First-principles data

Compound  Symmetry  System  Theory  Result
rhombohedral aluminum trifluoride  -  Cl_F center  r²SCAN  distance from the Cl atom to its nearest neighbour, F (charge +2) 1.95 Å; displacement of the Cl atom from the lattice site (charge +2) 1.21 Å; distance from the Cl atom to its nearest neighbour, Al (charge +1) 2.36 Å; displacement of the Cl atom from the lattice site (charge +1) 0.75 Å
rutile magnesium difluoride  P42/mnm  Cl_F center  r²SCAN  distance from the Cl atom to its nearest neighbour, F (charge +2) 1.65 Å; displacement of the Cl atom from the lattice site (charge +2) 0.86 Å; distance from the Cl atom to its nearest neighbour, Mg (charge +1) 2.35 Å; displacement of the Cl atom from the lattice site (charge +1) 0.09 Å